{"compound": "monoclinic Sr2CaV2O8", "space_group": "No. 8", "method": "CAM-B3LYP", "remark": "doubtful: it includes the strain energy of another functional's geometry", "excess enthalpy over a mechanical mixture of C2/m Ca3V2O8 and C2/m Sr3V2O8 [meV/atom]": 8.190}
{"compound": "monoclinic SrCa2V2O8", "space_group": "No. 12", "method": "DFT-HSE06", "remark": "doubtful: the cell and its end members may not have kept one structure", "excess enthalpy over a mechanical mixture of C2/m Ca3V2O8 and C2/m Sr3V2O8 [meV/atom]": 2.098}